Simulation summary

The neutral point defect v_Be (site 2 of 2) in C14 Be2W (36-site supercell, μ_W at the W-rich limit) was studied in rSCAN (remark: doubtful: it includes the strain energy of another functional's geometry), where its formation energy equals 2.47 eV. Within HSE, the neutral point defect O_i in monoclinic GaAl3N3P (Cm) (32-atom supercell, referenced to the pure elements) (remark: doubtful: it includes the strain energy of another functional's geometry) is found to have a formation energy of -1.09 eV. Within r²SCAN, the neutral point defect Ta_Zr in trigonal ZrTaNb4N6 (P3m1) (48-atom supercell, referenced to the pure elements) is found to have a formation energy of 1.24 eV. A neutral Cr-on-Fe antisite in CrFe4Rh (F-43m) (24-atom cell, from the pure elements) was studied in BLYP (remark: doubtful: it includes the strain energy of another functional's geometry), where its formation energy equals 0.30 eV. Within r²SCAN, the neutral point defect v_Zr in orthorhombic Zr2MoSi6 (C222) (36-atom supercell, referenced to the pure elements) is found to have a formation energy of 4.22 eV. Within SevenNet-l3i5 (machine-learned potential), the neutral point defect Al_Pt in hexagonal Ti2PtAl3 (P63/mmc) (36-atom supercell, referenced to the pure elements) is found to have a formation energy of 2.40 eV. Within GGA-PBEsol, the neutral point defect v_Ag (next to 6 Ag, 3 In and 5 Mg) in orthorhombic Mg2Ag3In (Cmmm) (36-atom supercell, referenced to the pure elements) is found to have a formation energy of 0.49 eV. The neutral point defect v_Cu in monoclinic YCuSe2 (P21/c) (32-atom supercell, referenced to the pure elements) was studied in vdW-DF2 (remark: doubtful: it includes the strain energy of another functional's geometry), where its formation energy equals -0.12 eV. A neutral Pd-on-Zn antisite in TiPdZnAl (F-43m) (32-atom cell, from the pure elements) was studied in r2SCAN+SOC, where its formation energy equals -1.27 eV. Within GGA-PBEsol, the neutral point defect Se_i in monoclinic ordered CdSe0.875Te0.125 (Pm) (32-atom supercell, referenced to the pure elements) is found to have a formation energy of 1.35 eV. The neutral point defect v_Hf in monoclinic Co6Hf2ZrSi6 (C2/m) (30-atom supercell, referenced to the pure elements) was studied in PET-OMat-S (machine-learned potential), where its formation energy equals 3.80 eV. The neutral point defect Sn_i in hexagonal ZrMn6GaSn5 (P-6m2) (39-atom supercell, referenced to the pure elements) was studied in BEEF-vdW (remark: doubtful: it includes the strain energy of another functional's geometry), where its formation energy equals 2.52 eV.